At the evGW0@r2SCAN level, BaSr<sub>5</sub>S<sub>2</sub>Se<sub>4</sub> (space group No. 12) shows a calculated energy gap of 3.69 eV.

At the SG4 level, Cd<sub>2</sub>GeSiAs<sub>4</sub> (space group No. 82) shows a calculated energy gap of 0.21 eV.

At the DFT-LDA level, In<sub>4</sub>Al<sub>2</sub>PSb<sub>5</sub> (space group No. 156) (lattice parameters set to Ga<sub>4</sub>Al<sub>2</sub>PSb<sub>5</sub> values) shows a calculated energy gap of 0.00 eV.

According to HSE06 hybrid DFT, MgPb3SeTe3 (space group R3m) has a calculated energy gap of 1.06 eV.

At the HSEsol+SOC level, CsRbAu<sub>2</sub>Cl<sub>2</sub>F<sub>4</sub> (space group No. 8) shows a calculated energy gap of 2.90 eV.

At the HSE06 hybrid DFT level, Ga2Se2Te (space group I41md) (+1% uniaxial strain along [001], other dimensions held) shows a calculated energy gap of 2.62 eV.

According to HSE06 hybrid DFT, PtNi (space group No. 166) (lattice parameters set to CuNi values) has a calculated energy gap of 0.00 eV. Experiment gives unstrained Pt0.5Ni0.5 (alloy, disordered fcc, Fm-3m) a band gap of 0 eV (a metal, no gap).

According to HSE06 hybrid DFT, Y2ZnGeO6 (space group R-3) has a calculated energy gap of 5.61 eV.

According to r2SCAN meta-GGA, Cd3Mg4S6Se (space group R3m) has a calculated energy gap of 2.48 eV.

According to r2SCAN meta-GGA, SrCa<sub>5</sub>P<sub>3</sub>At<sub>3</sub> (space group No. 8) (at a pressure of 6 GPa) has a calculated energy gap of 1.72 eV.

At the LC-ωPBE level, NaAlMo<sub>2</sub>O<sub>8</sub> (sodium aluminum molybdate) (space group No. 164) shows a calculated energy gap of 11.21 eV. When NaAlMo2O8 (monoclinic, C2/c) is measured, the optical gap is 4.5 eV (ceramic, diffuse reflectance).

According to HSE06 hybrid DFT, SnZr<sub>3</sub>CGe<sub>3</sub> (space group No. 156) has a calculated energy gap of 0.00 eV.

At the B3PW91 level, GaAl<sub>3</sub>P<sub>3</sub>As (space group No. 160) shows a calculated energy gap of 2.61 eV.

According to r2SCAN meta-GGA, Mn<sub>2</sub>YBiO<sub>6</sub> (space group No. 146) has a calculated energy gap of 0.00 eV.

At the DFT (PBEsol) level, LaNiPdAs<sub>2</sub> (space group No. 119) (+1.5% biaxial (110) strain at constant perpendicular cell length) shows a calculated energy gap of 0.00 eV.

At the HISS level, CaCu2Zn2B (space group P4/mmm) (on the lattice of CaRu2Zn2B) shows a calculated energy gap of 0.00 eV.

At the HSE06 hybrid DFT level, VNbGe₄ (space group C2/m, monoclinic) shows a calculated energy gap of 0.00 eV.

According to HSE06+D3(BJ), Hf<sub>2</sub>SSe<sub>2</sub>Te (space group No. 156) (uniaxially strained by +1.5% along [11-20]) has a calculated energy gap of 0.00 eV.

According to HSE06 hybrid DFT, delafossite YCuO2 (space group R-3m) has a calculated energy gap of 3.95 eV. Measurements on YCuO2 (phase not stated) find an optical gap of 3.5 eV.

At the BEEF-vdW level, ZrSe<sub>2</sub> (zirconium diselenide) (space group No. 166) shows a calculated energy gap of 0.45 eV. Experimentally, ZrSe2 (C6 (CdI2 type), P-3m1) has an optical gap of 1.2 eV (298 K).

At the DFT (PBEsol) level, VRh (space group Cmmm) shows a calculated energy gap of 0.00 eV.

According to GW (G0W0 from PBE), CaNiF<sub>6</sub> (space group No. 148) has a calculated energy gap of 4.67 eV.

According to HSE06 hybrid DFT, ZnSe (zinc selenide) (+1% [110] uniaxial strain, lateral dimensions fixed) has a calculated energy gap of 2.37 eV. In experiments on unstrained ZnSe (F-43m), the band gap is 2.8 eV (bulk).

According to rev-vdW-DF2+U, Sc<sub>3</sub>VO<sub>4</sub>Br<sub>4</sub> (space group No. 42) (at a pressure of 3 GPa) has a calculated energy gap of 2.26 eV.

According to DFT (PBEsol), ordered Mg<sub>0.8</sub>Zn<sub>0.2</sub>O (space group No. 87) has a calculated energy gap of 3.24 eV.

At the DD-RSH-CAM level, SrZn2F6 (space group P-31m) (+2% uniaxial strain along [1-100], other dimensions held) shows a calculated energy gap of 11.63 eV.

According to HSE06 hybrid DFT, zinc-blende GaSb (space group F-43m) (+1.2% shear strain between [001] and [110]) has a calculated energy gap of 0.75 eV. Experiment gives unstrained GaSb (cubic, F-43m) a band gap of 0.72 eV (300 K).

At the DFT (PBEsol) level, Lu<sub>4</sub>S<sub>3</sub>O<sub>4</sub> (space group No. 38) (lattice parameters set to Y<sub>4</sub>S<sub>3</sub>O<sub>4</sub> values) shows a calculated energy gap of 1.76 eV.

At the HISS level, PbCdSnS<sub>3</sub> (space group No. 156) (+1.5% isotropic strain within the (0001) plane) shows a calculated energy gap of 1.10 eV.

According to DD-RSH-CAM, TiSiC<sub>2</sub> (space group No. 160) has a calculated energy gap of 2.00 eV.

According to HSE06 hybrid DFT, In<sub>2</sub>Ga<sub>3</sub>AlN<sub>6</sub> (space group No. 156) has a calculated energy gap of 1.84 eV.

At the SCAN+rVV10 level, rock-salt magnesium telluride shows a calculated energy gap of 0.87 eV. Experiment gives MgTe (phase not stated) a band gap of 3.49 eV.